hexagonal MgYRh in P-62m by r2SCAN+SOC => electronic density of states near the Fermi level (within about 0.2 eV) 0.524 states/eV per atom
orthorhombic La2In (010) surface in Pnma, 11.1 Å thick by GGA-PBEsol => electronic density of states near the Fermi level (within about 0.2 eV) 1.456 states/eV per atom
orthorhombic VIr5 in Cmmm by vdW-DF-C09 => electronic density of states near the Fermi level (within about 0.2 eV) 0.638 states/eV per atom
CaLaS2 in P4/mmm, (110) surface, 11.5 Å film by HSE => electronic density of states near the Fermi level (within about 0.2 eV) 0.280 states/eV per atom
rock-salt chromium nitride (001) surface in Fm-3m, 6.1 Å thick by r²SCAN (remark: not the ground state) => electronic density of states near the Fermi level (within about 0.2 eV) 0.728 states/eV per atom, spin polarisation near the Fermi level 97.19 %, maximum spin magnetic moment on a single atom 3.086 μ_B
cubic ZrIrCuAl in F-43m by HSEsol => electronic density of states near the Fermi level (within about 0.2 eV) 0.577 states/eV per atom, average Fermi velocity 4.314 10⁵ m/s
ErTiGe, (001)-cut slab, ~8 Å thick, outermost Er replaced by La by PBEsol+U+SOC => electronic density of states near the Fermi level (within about 0.2 eV) 0.931 states/eV per atom, maximum spin magnetic moment on a single atom 0.307 μ_B, maximum on-site orbital magnetic moment (absolute value) 0.006 μ_B
orthorhombic Zr3AlN (110) surface in Cmcm, 12.8 Å thick by GGA-PBEsol => electronic density of states near the Fermi level (within about 0.2 eV) 0.789 states/eV per atom
cubic HfZrRuRh (110) surface in F-43m, 9.1 Å thick by HLE17 => electronic density of states near the Fermi level (within about 0.2 eV) 0.656 states/eV per atom
WRh, (110)-cut slab, ~8 Å slab cut parallel to the {100} planes of the cubic parent structure by rMGGAC => electronic density of states near the Fermi level (within about 0.2 eV) 0.957 states/eV per atom
tetragonal Ta2NbGe2 (100) surface in P4/mbm, 10.2 Å thick by vdW-DF2 => electronic density of states near the Fermi level (within about 0.2 eV) 0.651 states/eV per atom
tetragonal ordered Ta0.8Nb0.2Mo in P4/mmm by r2SCAN+D3(BJ)-ATM+SOC => electronic density of states near the Fermi level (within about 0.2 eV) 0.658 states/eV per atom
hexagonal TiCrAs (10-10) surface in P-62m, 22.7 Å thick by r²SCAN (remark: doubtful) => electronic density of states near the Fermi level (within about 0.2 eV) 0.597 states/eV per atom, spin polarisation near the Fermi level 27.94 %, maximum spin magnetic moment on a single atom 3.236 μ_B
tetragonal Fe2Al (110) surface in I4_1/amd, 7.6 Å thick by r2SCAN+rVV10 => electronic density of states near the Fermi level (within about 0.2 eV) 0.538 states/eV per atom, spin polarisation near the Fermi level -40.06 %, maximum spin magnetic moment on a single atom 2.976 μ_B
tetragonal TaRu3Ge2 in P4/mmm by rev-vdW-DF2 => electronic density of states near the Fermi level (within about 0.2 eV) 0.576 states/eV per atom
Cu3Au-type TiIr3 (111) surface, 4.4 Å thick by GGA-PBEsol (remark: doubtful) => electronic density of states near the Fermi level (within about 0.2 eV) 0.779 states/eV per atom
rhombohedral ordered In0.75Ga0.25Te (11-20) surface in R-3m, 6.4 Å thick by HSE => electronic density of states near the Fermi level (within about 0.2 eV) 0.139 states/eV per atom
tetragonal WPtNi (110) surface in I4mm, 3.8 Å thick by r²SCAN => electronic density of states near the Fermi level (within about 0.2 eV) 0.991 states/eV per atom
CeHg in Pm-3m by LDA => electronic density of states near the Fermi level (within about 0.2 eV) 5.536 states/eV per atom, average Fermi velocity 0.876 10⁵ m/s, spin polarisation near the Fermi level 74.85 %, maximum spin magnetic moment on a single atom 0.812 μ_B
cubic ScPtAgZn in F-43m by HSE => electronic density of states near the Fermi level (within about 0.2 eV) 0.400 states/eV per atom, average Fermi velocity 8.061 10⁵ m/s
tetragonal Ca3CuN2O in P4/mmm by r2SCAN+rVV10 => electronic density of states near the Fermi level (within about 0.2 eV) 0.534 states/eV per atom
Cr2Rh2C, (10-11) film, about 9 Å thick (on the ordered crystal's own axes) by OFR2 (remark: doubtful) => electronic density of states near the Fermi level (within about 0.2 eV) 0.948 states/eV per atom, spin polarisation near the Fermi level 8.22 %, maximum spin magnetic moment on a single atom 1.932 μ_B
orthorhombic CaAuIn2 (010) surface in Cmcm, 10.8 Å thick by vdW-DF-cx (remark: doubtful) => electronic density of states near the Fermi level (within about 0.2 eV) 0.359 states/eV per atom
orthorhombic Hf2ZrIrAu2Al3 (010) surface in Amm2, 11.6 Å thick by TM => electronic density of states near the Fermi level (within about 0.2 eV) 0.547 states/eV per atom